Formula; Space group; Case; Functional; Remark; Result; experiment
PdCrSe4; P2/m; spins ferromagnetic; LDA; -; computed band gap 0.00 eV; -
C3H12GaN; R3m; at 2 GPa; BEEF-vdW; -; computed smallest direct gap 5.950 eV; -
Zr2S3; C2/m; -0.75% uniaxial strain along [100]; r²SCAN; -; "lattice constant a 6.241 Å; lattice constant b 10.91 Å; lattice constant c 6.359 Å; density 4.528 g/cm³; mean distance to the nearest neighbour 2.540 Å; shortest distance from Zr to its first shell of neighbours 2.531 Å"; unstrained Zr2S3 (cubic): density 4.29 g/cm³ (theoretical density)
Al7NSb6; I-4m2; -; CAM-B3LYP; doubtful: the k-mesh, or the interpolation on it, may be too coarse; computed smallest direct gap 5.640 eV; -
CrIr7; Fm-3m; -; PBEsol; -; lowest optical phonon at the zone centre (negative if imaginary) 92.30 cm⁻¹; -
Pd2AlPb3; Fmm2; -; PBEsol; -; "density of states within about 0.2 eV of the Fermi level 0.389 states/eV per atom; shear modulus (Hill average) 27.22 GPa; Young's modulus (Hill average) 73.54 GPa; Poisson's ratio (Hill average) 0.351; longitudinal speed of sound in a polycrystal 3.247 km/s; transverse speed of sound in a polycrystal 1.556 km/s"; -
Bi2In2Se3Te3; R3m; -; r2SCAN+rVV10; -; mean electron effective mass 0.26 electron masses; -
Nb2Re7; P-3m1; -; sX-LDA; -; computed band gap 0.00 eV; -
ZrSi3C2Ge2; P-4m2; -; PBEsol; -; formation energy 0.00 eV per atom; -
U2Ni2In; P4/mbm; -; PBEsol; -; volume 18.2 Å³ per atom; -
In2CuVS4; Amm2; -; PBEsol; -; "density of states within about 0.2 eV of the Fermi level 0.301 states/eV per atom; spin polarisation near the Fermi level 37.61 %; largest spin moment on one atom 1.659 μB"; -
InAu2Sb; P4/mmm; +0.5% uniaxial strain along [100]; r²SCAN; doubtful: the k-mesh, or the interpolation on it, may be too coarse; "energy relative to the unstrained cell 0.086 meV/atom; uniaxial stress, positive in tension 0.206 GPa"; -